With r2SCAN meta-GGA, we obtain for rhombohedral InBO2 in R-3c a formation energy per atom of -1.83 eV atom⁻¹. With HSE06, as a correction to r2SCAN+rVV10, we obtain for the (001) tetragonal RbCuTe surface in P4/nmm a HSE06 depth of the valence band maximum below the vacuum level of 1.88 eV and a hybrid-functional (HSE06) electron affinity at the most stable facet of 0.33 eV. With r2SCAN meta-GGA, we obtain for hexagonal Pt6In in P63/m a volume per atom of 15.9 Å³/atom. With r2SCAN meta-GGA, we obtain for the (112) CrB-type ZrAl surface a specific surface energy of 1.89 J m-2.